Computed values

r2SCAN+rVV10 run on Mg at the coincidence interface of Cu(111) with two sheets of graphene, most stable site, one solute atom per 0.66 nm², matched at 12:13 surface cells, rotated by 16.1°, graphene strained by -1.5% and -1.5% (remark: an idealized interface, with no sites tried inside the graphene) finished: nearest Cu neighbor distance of the Mg solute = 2.62 angstrom, nearest C neighbor distance of the Mg solute = 2.81 angstrom, Q_Bader(Mg solute) = 1.55 e, Mg solute Voronoi volume = 16.0 Å3
r²SCAN run on Mg at the Σ5 (001) twist grain boundary in fcc Cu, most stable site, one solute atom per 0.64 nm² finished: nearest Cu neighbor distance of the Mg solute = 2.67 angstrom, Q_Bader(Mg solute) = 1.59 e, Mg solute Voronoi volume = 13.9 Å3